Computed values

When Sc2TeO6 (P4_2/mnm) (NM calculation) is calculated with r2SCAN+rVV10, the crystallographic density D_x is 4.94 g cm⁻³ and the cohesion energy is 5.87 eV per atom.
When WIr (Pnma) is calculated with DFT (r2SCAN), the formation energy from the elements is -0.22 eV per atom.
We ran r2SCAN+U on Ni2Rh2O5 (C2/m) and found that its largest atomic magnetic moment is 1.67 μB, its saturation magnetisation μ_0M_s is 0.00 T, its absolute DOS spin polarization at E_F is 0.00 % and its magnetic energy difference ΔE = E_other − E_FM (lowest-energy other order) is -41 meV per magnetic atom.
When La2NiMnO6 (P-1) is calculated with r2SCAN+U, the total magnetic moment per atom is 0.17 Bohr magnetons per atom. Experimentally, La2NiMnO6 (double perovskite, P21/c) has a saturation moment per atom of 0.496 μB (ceramic, low temperature).
We ran DFT (r2SCAN) on ZrNbMoN5 (P4mm) and found that its total magnetic moment per atom is 0.00 Bohr magnetons per atom.
We ran DFT (r2SCAN) on PtTi4N3 (R-3m) and found that its formation energy from the elements is -1.66 eV per atom.
When PdGa2O3 (R-3m) is calculated with DFT (r2SCAN), the mean atomic volume is 12.1 Å³/atom.
We ran hybrid DFT (HSE06) on AlRuO4 (I4_1md) and found that its computed smallest direct gap is 1.48 eV, its crystallographic density D_x is 5.48 g cm⁻³ and its energy relative to the most stable decomposition products is 41 meV per atom.
When Y2CoSe2F4 (Cm) is calculated with r2SCAN+rVV10, the formation energy from the elements is -3.12 eV per atom.
When Ba3BiAs (Pnma) is calculated with r2SCAN+rVV10, the formation energy from the elements is -1.25 eV per atom.
When orthorhombic perovskite YCoO3 is calculated with hybrid DFT (HSE06), the formation energy from the elements is -2.51 eV per atom.
We ran r2SCAN+rVV10 on Cu3SF (P-1) and found that its crystallographic density D_x is 5.99 g cm⁻³, its energy relative to the most stable decomposition products is 67 meV per atom, its cohesion energy is 3.89 eV per atom and its D(E_F) is 0.23 per eV per atom.